First-principles data

Mg2HgSn in Fm-3m / r2SCAN meta-GGA (remark: without LO-TO splitting) / ω_max(Γ) 163 1/cm